Simulation summary

We ran optPBE-vdW on a Be substitutional on Mg in Li2MgCdBi2 in P-4m2, No. 115 (1 of 4 replaced) (remark: doubtful: it includes the strain energy of another functional's geometry) and found that its ΔE_sub is 1.58 eV.

When the (0 0 1) facet of PtPd8 in I4/mmm, No. 139 (3.9 Å slab) is calculated with DFT (r2SCAN), the electronic density of states near the Fermi level (within about 0.2 eV) is 1.938 states/eV per atom.